Calculated properties

amorphous InGaZnO₄, Zn atom (bonded to 3 O; to 4 O without the defect; 2.58 Å from the defect) at an O vacancy holding one H (charge +1; as H on metal; the missing O was bonded to 2 In, 1 Ga and 1 Zn; nearest metals Ga at 1.7 Å, In at 2.4 Å, Zn at 2.6 Å, In at 2.8 Å and Zn at 3.2 Å) | DFT-r2SCAN (remark: such values missed their lab check; a learned potential made the glass) | ⁶⁷Zn NMR quadrupolar coupling parameter C_Q: 49.6 MHz | electric field gradient asymmetry parameter: 0.77